Calculated properties

Ge$_2$IrNi$_9$ (P4/mmm) / r2SCAN / average Bader volume per Ni atom: 10.4 Å^3 / average Bader volume per Ir atom: 15.9 Å^3 / average Bader volume per Ge atom: 12.6 Å^3
Fe$_6$TaTi$_5$ (Cmmm) / r2SCAN / K$_0$: 139 GPa
BaH$_4$Se$_3$ (Pmc2$_1$) / r²SCAN+rVV10 / in-plane conduction-band effective mass: 0.88 m0 / m*$_{DOS}$ (electrons): 0.85 m0 / conduction-band effective DOS at 300 K: 2e+19 per cm³ / energy separation to the next conduction band: 0.25 eV / hole effective mass: 2.6 m0 / hole effective mass parallel to the layers: 2.1 m0
HfRaSe$_3$ (C2/m) / r²SCAN+rVV10 / atomic volume: 29.1 Å3/atom
GePdTb (Imm2) / r2SCAN / resistivity–mean free path product along the worst axis: 56.8 ×10⁻¹⁶ Ω m²
BaCaMgP$_2$ (Cmc2$_1$) / r²SCAN+rVV10 / effective mass of electrons: 0.39 m0
Ag$_4$Pt (R$\bar{3}$m) / r2SCAN / Pt 5d orbital occupancy per atom: 9.1 / barycentre of the filled part of the Pt 5d band referenced to the Fermi energy: -2.76 eV / Ag 4d orbital occupancy per atom: 9.9 / barycentre of the filled part of the Ag 4d band referenced to the Fermi energy: -4.74 eV
chalcopyrite GeMgSb$_2$ / r²SCAN+rVV10 / m*$_{DOS}$ (electrons): 0.43 m0 / conduction-band effective DOS at 300 K: 7.1e+18 per cm³ / energy separation to the next conduction band: 0.00 eV / hole effective mass: 0.28 m0 / hole DOS effective mass: 0.29 m0 / valence band effective density of states N$_v$ at 300 K: 4e+18 per cm³
Sr2SnAs2 (P4/mbm) / r²SCAN+rVV10 / N(E$_F$): 0.43 per eV per atom
Br$_5$CdInPb (C2/c) / r²SCAN+rVV10 / NN Cd–Br separation: 2.61 angstrom / NN Pb–Br separation: 2.94 angstrom / NN In–Br separation: 3.07 angstrom
BaGaPt (P2$_1$3) / r2SCAN / K$_0$: 58 GPa
Cr$_3$O$_8$Ra$_2$Y (P4/mmm) / r²SCAN+U / absorption cross section per particle volume (C$_{abs}$/V) for a small sphere immersed in water, 400 to 700 nm: 5.9 μm²/μm³ / absorption cross section per particle volume (C$_{abs}$/V) for a small sphere immersed in water, 700 to 1350 nm: 2.0 μm²/μm³
GaIn$_2$Sn$_3$ (Cmmm) / r2SCAN / average Bader charge of In: 0.14 e / average Bader charge of Ga: -0.07 e / average Bader charge of Sn: -0.07 e
BaCaGe$_4$ (Immm) / r2SCAN / Ba 5d partial density of states at the Fermi level per eV per Ba atom: 0.45 / Ca 3d partial density of states at the Fermi level per eV per Ca atom: 0.22 / Ge 4s partial density of states at the Fermi level per eV per Ge atom: 0.071 / Ge 4p partial density of states at the Fermi level per eV per Ge atom: 0.30
Mo$_2$Nb$_6$Ta (C2/m) / r2SCAN / Ta 5d orbital occupancy per atom: 3.8 / barycentre of the filled part of the Ta 5d band referenced to the Fermi energy: -1.95 eV / Nb 4d orbital occupancy per atom: 4.2 / barycentre of the filled part of the Nb 4d band referenced to the Fermi energy: -1.81 eV / Mo 4d orbital occupancy per atom: 5.3 / barycentre of the filled part of the Mo 4d band referenced to the Fermi energy: -1.92 eV
In$_5$Sn$_2$ (C2/m) / r2SCAN / N(E$_F$): 0.40 per eV per atom